DFT results

formula	system	theory	remark	total energy difference with respect to the polar Pca2_1 polymorph [meV per formula unit]
dual cation-doped m-HfO$_2$ (P21/c) with La on 6.25% and Ce on 3.12% of cation sites and charge-compensating vacancies on 1.56% of O sites	stress-free, Hf$_{29}$La$_2$CeO$_{63}$ SQS supercell, one configuration	r2SCAN+rVV10	not checked against measurements	-14.6
tungsten-doped tetragonal Hf$_{0.5}$Zr$_{0.5}$O$_2$ (P42/nmc), 6.25% of cation sites occupied by W, with compensating vacancies on 3.12% of cation sites	stress-free, Zr$_{15}$Hf$_{14}$W$_2$O$_{64}$ SQS supercell, one configuration	r2SCAN+rVV10	this method missed its lab check; the tetragonal cell is distorted, and is tetragonal only on average	17.2
tetragonal (P42/nmc) phase of ZrO$_2$ doped with Bi on 6.25% of cation sites, with 1.56% of the O sites vacant for charge compensation	stress-free, Zr$_{30}$Bi$_2$O$_{63}$ SQS supercell, one configuration	r2SCAN+rVV10	this method missed its lab check	9.8
monoclinic (P21/c) Hf0.5Zr0.5O2 with Sc on 6.25% of the cation sites, compensating vacancies on 1.56% of the O sites and uncompensated vacancies on 3.12% of the O sites	stress-free, one quasi-random Hf15Zr15Sc2O61 cell	GGA-PBEsol	not checked against measurements	-41.6
tetragonal P42/nmc phase of ZrO$_2$ in which lanthanum replaces 12.5% of the cations, filling consecutive cation planes normal to the polar phase's b axis one at a time, and 3.12% of the oxygen atoms are removed for charge balance	Zr$_{28}$La$_4$O$_{62}$ periodic cell, no epitaxial constraint, relaxed lattice	HSE06 on r2SCAN+rVV10 geometries	the same calculation in r2SCAN+rVV10 missed its lab check; the tetragonal cell is distorted, and is tetragonal only on average	-30.8
antipolar orthorhombic (Pbca) HfO2 with La on 3.12% of the cation sites and Ta on 3.12% of the cation sites	stress-free, one quasi-random Hf30LaTaO64 cell	r²SCAN	not checked against measurements	-15.9
ZrO$_2$ in the tetragonal P42/nmc phase with 6.25% yttrium and 6.25% niobium substitution on the cation sublattice	stress-free, Zr$_{28}$Y$_2$Nb$_2$O$_{64}$ SQS supercell, one configuration	DFT-LDA	the same calculation in r2SCAN+rVV10 missed its lab check	-2.8
monoclinic (P21/c) HfO2 with Se on 6.25% of the anion sites	Hf$_{32}$O$_{60}$Se$_4$ periodic cell, no epitaxial constraint, relaxed lattice	GGA-PBEsol	not checked against measurements	-57.7
nonpolar orthorhombic Pbcn polymorph of Hf$_{0.5}$Zr$_{0.5}$O$_2$ at cation fractions of 12.5% Sc and 12.5% Nb	stress-free, Hf$_{12}$Zr$_{12}$Sc$_4$Nb$_4$O$_{64}$ SQS supercell, one configuration	DFT-LDA	not checked against measurements	115.7
antipolar orthorhombic (Pbca) ZrO2 with Sc on 12.5% of the cation sites and Ta on 12.5% of the cation sites	stress-free, one quasi-random Zr24Sc4Ta4O64 cell	HSE06 on r2SCAN+rVV10 geometries	not checked against measurements	-7.4
HfO$_2$ in the tetragonal P42/nmc phase with 12.5% indium and 12.5% tantalum substitution on the cation sublattice	stress-free, Hf$_{24}$In$_4$Ta$_4$O$_{64}$ SQS supercell, one configuration	DFT-LDA	the same calculation in r2SCAN+rVV10 missed its lab check; the tetragonal cell is distorted, and is tetragonal only on average	57.2
Ce:HfO$_2$ (monoclinic P21/c, 12.5% cation substitution, dopants clustered on adjacent sites)	Hf$_{28}$Ce$_4$O$_{64}$ periodic cell, no epitaxial constraint, relaxed lattice	GGA-PBEsol	not checked against measurements	-31.4
Si-doped m-Hf$_{0.5}$Zr$_{0.5}$O$_2$ (space group P21/c), 6.25 cat.% Si, with uncompensated O vacancies at 3.12% of O sites	stress-free, Hf$_{15}$Zr$_{15}$Si$_2$O$_{62}$ SQS supercell, one configuration	HSE06 on r2SCAN+rVV10 geometries	not checked against measurements; the polar phase is strongly distorted	-49.2
tetragonal (P42/nmc) ZrO2 with In on 6.25% of the cation sites and compensating vacancies on 1.56% of the O sites	stress-free, one quasi-random Zr30In2O63 cell	HSE06 on r2SCAN+rVV10 geometries	the same calculation in r2SCAN+rVV10 missed its lab check	19.2
antipolar Pbca phase of HfO$_2$ with 9.38% Ti substitution on the cation sublattice	stress-free, Hf$_{29}$Ti$_3$O$_{64}$ SQS supercell, one configuration	DFT-LDA	not checked against measurements	-16.1
HfO$_2$ in the antipolar Pbca structure, dual-substituted on the cation sublattice with 6.25% Gd and 6.25% Ta	stress-free, Hf$_{28}$Gd$_2$Ta$_2$O$_{64}$ SQS supercell, one configuration	r²SCAN	not checked against measurements	-15.4